* monoclinic Ge3As6S (P2/m): r2SCAN+rVV10 density ρ 4.59 g/cm³, E_compound − E_competing phases 26 meV atom⁻¹, crystal binding energy relative to isolated atoms 3.45 eV per atom
* tetragonal GaAl2BN4 (P4_2/mmc): DFT-r2SCAN density ρ 3.52 g/cm³, E_compound − E_competing phases 219 meV atom⁻¹, crystal binding energy relative to isolated atoms 5.53 eV per atom
* AuSbF2 (I4/mcm): r2SCAN+rVV10 density ρ 6.71 g/cm³, E_compound − E_competing phases 312 meV atom⁻¹, crystal binding energy relative to isolated atoms 3.46 eV per atom
* rhombohedral LiSr3RuO6 (R-3c): DFT-r2SCAN density ρ 5.21 g/cm³, E_compound − E_competing phases -64 meV atom⁻¹, crystal binding energy relative to isolated atoms 5.22 eV per atom
* monoclinic Ge2S4F (C2): r2SCAN+rVV10 density ρ 3.04 g/cm³, E_compound − E_competing phases 34 meV atom⁻¹, crystal binding energy relative to isolated atoms 3.77 eV per atom
* monoclinic Sn4Si (P2/m): DFT-r2SCAN density ρ 5.20 g/cm³, E_compound − E_competing phases 63 meV atom⁻¹, crystal binding energy relative to isolated atoms 3.48 eV per atom, D(E_F) 0.04 per eV per atom
* monoclinic Cu3WO5 (C2/m): r2SCAN+U density ρ 6.12 g/cm³, E_compound − E_competing phases 94 meV atom⁻¹
* monoclinic PtOF2 (C2/m): r2SCAN+rVV10 density ρ 8.40 g/cm³, E_compound − E_competing phases 38 meV atom⁻¹, crystal binding energy relative to isolated atoms 3.81 eV per atom